Calculated properties

Within r2SCAN+rVV10, the reaction SiH3(NiPr2) → SiH2(NiPr2)* + H* (SiH3(NiPr2) = (diisopropylamino)silane) at a full inhibitor layer of butanethiol (bound by BuSH → C4H9S* + ½ H2; 6.1 per nm²), less one molecule per cell, on bare W(110) surface (1.48 nm² cell) (remark: not checked against measurements; the reference layer relaxed to a lower form; the top may be a constrained point on the way into the layer) is found to have a transition-state level, with the zero of energy at the separated reactants of 0.63 eV.
Within rev-vdW-DF2//r2SCAN+rVV10, the reaction HfCp(NMe2)3 → C11H22HfN3* + H* (by C-H scission; HfCp(NMe2)3 = (cyclopentadienyl)tris(dimethylamido)hafnium) at a full inhibitor layer of (dimethylamino)dimethyl(octyl)silane (bound by SiMe2(nOct)(NMe2) → SiC12H28N* + ½ H2; 1.3 per nm²), less one molecule per cell, on bare Cu(111) surface (1.48 nm² cell) (remark: not checked against measurements) is found to have a transition-state level, with the zero of energy at the separated reactants of -0.51 eV, an ETS − EIS, with the adsorbed state as initial state (IS) of 0.67 eV, an inhibitor-induced shift in transition-state energy (inhibited minus uninhibited surface, each at its best site) of -0.16 eV and a reaction energy from the separated reactants to the adsorbed products of -0.76 eV.
The reaction Hf(NMe2)4 → C8H23HfN4* + H* (by C-H scission; Hf(NMe2)4 = tetrakis(dimethylamido)hafnium) at a full inhibitor layer of butanethiol (bound by BuSH + OH* → C4H9S* + H2O; 3.8 per nm²), less one molecule per cell, on amorphous-like RuO₂ layer on Ru(0001) with 3.8 surface OH per nm² (modelling Ru's native oxide) (1.57 nm² cell) was studied in r2SCAN+rVV10 (remark: not checked against measurements; an unconfirmed saddle; its electronic state is in doubt; one patch of a glass that a learned potential made; the reference layer relaxed to a lower form), where its transition-state level, with the zero of energy at the separated reactants equals 0.30 eV and its inhibitor-induced shift in transition-state energy (inhibited minus uninhibited surface, each at its best site) equals 2.61 eV.
Within rev-vdW-DF2//r2SCAN+rVV10, the reaction [C2H3O2]* + Ru(cymene)(chd) → [C2H3O2]Ru(cymene)* + chd (Ru(cymene)(chd) = (1,3-cyclohexadiene)(p-cymene)ruthenium) at a full inhibitor layer of acetic acid (bound by AcOH → C2H3O2* + ½ H2; 5.6 per nm²), less one molecule per cell, on clean (100)-oriented TiN surface (1.78 nm² cell) (remark: not checked against measurements; a higher saddle may lie on the way; from a constrained structure, not a true saddle) is found to have a transition-state level, with the zero of energy at the separated reactants of 2.97 eV and an ETS − EIS, with the adsorbed state as initial state (IS) of 3.84 eV.